DFT results

Mo-substitutional Pd in freestanding ML 2H-MoS2 was studied in r2SCAN+rVV10, where its stable charge state at midgap Fermi level equals 0.00 e.

interstitial H in amorphous Ga-Zn-O with an Ga/Zn atomic ratio of 2/1 (charge +1, as a hydroxyl whose O is bonded to Ga at 1.84 Å, Zn at 1.89 Å, with the next O 1.74 Å from H) was studied in DFT-r2SCAN (remark: a learned potential made the glass; this method's wavenumbers just missed their lab check), where its ω(O-H), harmonic stretch equals 3264 1/cm, its length of the O–H bond equals 0.987 Å and its H Bader charge equals 0.64 e.

Within r2SCAN-D4//PBE0-D3(BJ), the gas-phase reaction Rh(C5Me5)(cod) + NH3 → Rh(NH2)(cod) + C5Me5H (cod: 1,5-cyclooctadiene) (remark: not checked against measurements; the saddle lies below the separated products; the barrier from the reactants' complex may be much higher) is found to have a one-step activation enthalpy at 298 K relative to the separated reactants of 154.7 kJ mol⁻¹.

the gas-phase dissociative ionization e⁻ + GeMe2Cl2 → GeMeCl2⁺ + CH3 + 2 e⁻ was studied in PBE0-D3(BJ)//ωB97X-D3(BJ) (remark: not checked against measurements), where its 0 K thermochemical threshold energy equals 10.95 eV.

An O atom (bonded to 3 In and 1 Zn; 2.75 Å from the defect) at interstitial H (charge -1; as H on metal; nearest metals Zn at 1.8 Å, Ga at 1.8 Å, In at 2.1 Å, In at 2.7 Å and Zn at 3.1 Å) in InGaZnO4 in the amorphous state was studied in LAK on r2SCAN geometries (remark: such values missed their lab check; a learned potential made the glass; usually not the lowest form at this charge; the sign means little, as η is near 1), where its NQCC C_Q for ¹⁷O equals -1.61 MHz.

The reaction O-H* + Mo(cht)(CO)3 → O-Mo(CO)3(cht·H)* (Mo(cht)(CO)3 = tricarbonyl(cycloheptatriene)molybdenum) at a full inhibitor layer of bis(dimethylamino)dimethylsilane (bound by SiMe2(NMe2)2 + H* → SiC4H12N* + C2H7N; 2.1 per nm²), less one molecule per cell, on amorphous SiO2 with 4.1 OH per nm² (1.45 nm² cell, gas at 10 Pa) was studied in transition-state theory on optB88-vdW//r2SCAN+rVV10 (remark: not checked against measurements; a lower path may exist; one patch of a glass that a learned potential made; the product can fall back, so it assumes a further step that takes 1 s; the reference layer relaxed to a lower form; the slab has a lower form; with estimated vibrations), where its log10 of the net rate per site in s⁻¹ at 150 °C, ignoring competing reactions equals -9.8, its log10 of the net rate per site in s⁻¹ at 250 °C, ignoring competing reactions equals -10.6 and its log10 of the net rate per site in s⁻¹ at 350 °C, ignoring competing reactions equals -11.2.

The etch step *Zr + *OH + HF(g) + H2O(g) → *Zr-F + H2O(g) + H2O(g) (HF turning OH into H2O, with H2O as the proton's relay) on hydroxylated monoclinic ZrO2(-111) with a bridging OH coverage of 4.5 per nm² (1.33 nm² cell) was studied in RPBE//r2SCAN+rVV10 (remark: not checked against measurements; no saddle was found; the barrier from the intact adsorbed state is unknown), where its overall barrier including desorption (largest rise from any state to a later one) equals 0.91 eV.

the reaction BH* → B* + H* on Ir(211) precovered with 14.6 F per nm² (1.09 nm² cell) was studied in harmonic transition-state theory on optB88-vdW//rev-vdW-DF2 (remark: the same calculation in rev-vdW-DF2 missed its lab check on clean surfaces' barriers; the layer rearranges into a higher form than its reference, and a lower one may exist; the layer has a lower arrangement that the search missed; the layer rearranges into a lower form than its reference), where its log10 of the forward rate constant in s⁻¹ at 200 °C equals 0.9, its log10 of the forward rate constant in s⁻¹ at 300 °C equals 3.0 and its log10 of the forward rate constant in s⁻¹ at 400 °C equals 4.5.